amorphous HfO2 film with TiN(001) top and bottom electrodes and 5.2 × 10¹⁴ cm⁻² of extra oxygen, Hf atom (bonded to 7 O at 2.02 to 2.54 Å; 3.4 Å into the amorphous HfO2 from the electrode's outer plane) in a stack / PBEsol ΔSCF on r²SCAN geometries (remark: atoms' shifts narrowly missed their lab check; one small model of the interface; the stack has a lower, rebuilt form; the oxide's binding energies are probably too high) / difference of the Hf 4f binding energy from that of gaseous HfF4 (the solid's counted from the Fermi level, and the gas's from the vacuum level) -8.74 eV
monoclinic HfO2(010) sandwiched between W(110) electrodes with 5.6 additional O atoms/nm², Hf atom (bonded to 5 O at 2.02 to 2.13 Å and 1 N at 2.13 Å; bonded to the added N; 2.9 Å into the monoclinic HfO2(010) from the electrode's outer plane) at N on O's site (1.7 Å into the monoclinic HfO2(010) from the electrode's outer plane) in a stack / LAK ΔSCF on r²SCAN geometries (remark: atoms' shifts narrowly missed their lab check; one small model of the interface; the oxide's binding energies are probably too high) / difference of the Hf 4f binding energy from that of gaseous HfF4 (the solid's counted from the Fermi level, and the gas's from the vacuum level) -8.66 eV
HfO2 on GaAs(110), mean line of the regular Hf atoms inside the amorphous HfO2 in a stack / r²SCAN ΔSCF on HSE06 geometries (remark: one small model of the interface) / difference of the Hf 4f binding energy from that of gaseous HfF4 (the solid's counted from the valence band maximum of GaAs, and the gas's from the vacuum level) -8.16 eV
orthorhombic Hf0.5Zr0.5O2 capacitor with TiN(111) electrodes and an excess of 5.6 oxygen atoms per nm², Hf atom (bonded to 1 H at 1.95 Å and 5 O at 2.04 to 2.17 Å; bonded to the added H; 3.0 Å into the orthorhombic Hf0.5Zr0.5O2 from the electrode's outer plane that the polarization points towards) at interstitial H (2.5 Å into the orthorhombic Hf0.5Zr0.5O2 from the electrode's outer plane that the polarization points towards) in a stack / r²SCAN ΔSCF (remark: atoms' shifts narrowly missed their lab check; one small model of the interface; the oxide has a head-to-head domain wall; a final state screened by an electron from the metal, up to 1 eV under the poorly screened one; the oxide's binding energies are probably too high) / difference of the Hf 4f binding energy from that of gaseous HfF4 (the solid's counted from the Fermi level, and the gas's from the vacuum level) -8.56 eV
TaN(001)/m-HfO2(001)/TaN(001) stack, Hf atom (bonded to 6 O at 2.02 to 2.64 Å and 1 N at 2.23 Å; 2.5 Å into the monoclinic HfO2(001) from the electrode's outer plane) in a stack / r²SCAN ΔSCF (remark: atoms' shifts narrowly missed their lab check; one small model of the interface; the stack has a lower, rebuilt form; a final state screened by an electron from the metal, up to 1 eV under the poorly screened one; the oxide's binding energies are probably too high) / difference of the Hf 4f binding energy from that of gaseous HfF4 (the solid's counted from the Fermi level, and the gas's from the vacuum level) -8.02 eV
MIM capacitor with TiN(001) electrodes, amorphous HfO2 and amorphous SiO2 dielectrics and 1.7 added O per nm², Hf atom (bonded to 5 O at 2.02 to 2.19 Å, 1 F at 2.14 Å and 1 N at 2.19 Å; bonded to the added F; 2.2 Å into the amorphous HfO2 from the electrode's outer plane) at interstitial F (1.8 Å into the amorphous HfO2 from the electrode's outer plane) in a stack / r²SCAN ΔSCF (remark: atoms' shifts narrowly missed their lab check; one small model of the interface; includes a wider rearrangement of the stack; a final state screened by an electron from the metal, up to 1 eV under the poorly screened one; the oxide's binding energies are probably too high) / difference of the Hf 4f binding energy from that of gaseous HfF4 (the solid's counted from the Fermi level, and the gas's from the vacuum level) -8.66 eV
orthorhombic Hf0.5Zr0.5O2 film between (001)-oriented tungsten electrodes, Hf atom (bonded to 5 O at 2.06 to 2.27 Å and 2 W at 3.37 to 3.47 Å; 2.0 Å into the orthorhombic Hf0.5Zr0.5O2 from the electrode's outer plane that the polarization points towards) in a stack / r²SCAN ΔSCF (remark: atoms' shifts narrowly missed their lab check; one small model of the interface; a final state screened by an electron from the metal, up to 1 eV under the poorly screened one; the oxide's binding energies are probably too high) / difference of the Hf 4f binding energy from that of gaseous HfF4 (the solid's counted from the Fermi level, and the gas's from the vacuum level) -9.61 eV
monoclinic HfO2(010) between Pt(111) electrodes, Hf atom (bonded to 7 O at 2.06 to 2.29 Å; 5.1 Å into the monoclinic HfO2(010) from the electrode's outer plane) in a stack / LAK ΔSCF on r²SCAN geometries (remark: atoms' shifts narrowly missed their lab check; one small model of the interface; the oxide's binding energies are probably too high) / difference of the Hf 4f binding energy from that of gaseous HfF4 (the solid's counted from the Fermi level, and the gas's from the vacuum level) -8.43 eV